Calculated properties

Ti₃NbFe₄ in P4/mmm
functional: DFT-r2SCAN
relative change in magnetic moment per unit volumetric strain, (dM/M)/(dV/V): 3.49
bulk modulus: 108 GPa

Ca₂CoIr₂ in Immm
functional: DFT-r2SCAN
relative change in magnetic moment per unit volumetric strain, (dM/M)/(dV/V): 0.30
bulk modulus: 96.6 GPa

Ni₂InSe₂S in Cc
functional: DFT-r2SCAN
relative change in magnetic moment per unit volumetric strain, (dM/M)/(dV/V): 1.00
bulk modulus: 62.1 GPa

Y₃CoAg in P1̄
functional: DFT-r2SCAN
relative change in magnetic moment per unit volumetric strain, (dM/M)/(dV/V): 1.56
bulk modulus: 53.7 GPa

ordered Zr₀.₈Ti₀.₂In in P4/mmm
functional: DFT-r2SCAN
relative change in magnetic moment per unit volumetric strain, (dM/M)/(dV/V): 1.71
bulk modulus: 98.2 GPa

CaCr₂B₆ in Immm
functional: DFT-r2SCAN
relative change in magnetic moment per unit volumetric strain, (dM/M)/(dV/V): 5.01
bulk modulus: 184 GPa

Sr₃NiGe₂O₈ in P3̄m1
functional: r2SCAN+U
relative change in magnetic moment per unit volumetric strain, (dM/M)/(dV/V): -0.01
bulk modulus: 104 GPa

Zr₃Ti₂Zn in P4/mmm
functional: DFT-r2SCAN
relative change in magnetic moment per unit volumetric strain, (dM/M)/(dV/V): 0.94
bulk modulus: 96.3 GPa

MnSnVF₆ in P3̄1c
functional: r2SCAN+U
relative change in magnetic moment per unit volumetric strain, (dM/M)/(dV/V): 0.03
bulk modulus: 65.7 GPa

EuC2 in C2/c
functional: DFT-r2SCAN
relative change in magnetic moment per unit volumetric strain, (dM/M)/(dV/V): 0.09
bulk modulus: 51.6 GPa

Y₄MgNi in F4̄3m
functional: DFT-r2SCAN
relative change in magnetic moment per unit volumetric strain, (dM/M)/(dV/V): 16.0
bulk modulus: 47.6 GPa

CoRu2Ir9 in P4/mmm
functional: DFT-r2SCAN
relative change in magnetic moment per unit volumetric strain, (dM/M)/(dV/V): 1.48
bulk modulus: 349 GPa

TiCrP in P6̄2m
functional: DFT-r2SCAN
relative change in magnetic moment per unit volumetric strain, (dM/M)/(dV/V): 8.99
bulk modulus: 203 GPa

GaCr₄S₈ in F4̄3m
functional: DFT-r2SCAN
relative change in magnetic moment per unit volumetric strain, (dM/M)/(dV/V): 0.49
bulk modulus: 71.1 GPa

TiCoCuIn in F4̄3m
functional: DFT-r2SCAN
relative change in magnetic moment per unit volumetric strain, (dM/M)/(dV/V): 1.29
bulk modulus: 137 GPa

CoNi₅ in Cmmm
functional: DFT-r2SCAN
relative change in magnetic moment per unit volumetric strain, (dM/M)/(dV/V): 0.59
bulk modulus: 217 GPa

Y₂MgRu₃ in P6₃/mmc
functional: DFT-r2SCAN
relative change in magnetic moment per unit volumetric strain, (dM/M)/(dV/V): 1.90
bulk modulus: 122 GPa

Co₃Ni₇ in C2/m
functional: DFT-r2SCAN
relative change in magnetic moment per unit volumetric strain, (dM/M)/(dV/V): 0.50
bulk modulus: 218 GPa

Sc₂MnGa₃ in Fmmm
functional: DFT-r2SCAN
relative change in magnetic moment per unit volumetric strain, (dM/M)/(dV/V): 0.59
bulk modulus: 85.5 GPa

Fe₅Co₆Ge in Immm
functional: DFT-r2SCAN
relative change in magnetic moment per unit volumetric strain, (dM/M)/(dV/V): 0.38
bulk modulus: 195 GPa

CoNi₄Rh₂Ir in P2/m
functional: DFT-r2SCAN
relative change in magnetic moment per unit volumetric strain, (dM/M)/(dV/V): 1.03
bulk modulus: 239 GPa

NiAl2O4 in Imma
functional: r2SCAN+U
relative change in magnetic moment per unit volumetric strain, (dM/M)/(dV/V): 0.01
bulk modulus: 226 GPa

Ni9GaGe2 in P4/mmm
functional: DFT-r2SCAN
relative change in magnetic moment per unit volumetric strain, (dM/M)/(dV/V): 1.16
bulk modulus: 211 GPa

Y6C3Te2 in C2/m
functional: DFT-r2SCAN
relative change in magnetic moment per unit volumetric strain, (dM/M)/(dV/V): 1.06
bulk modulus: 76.4 GPa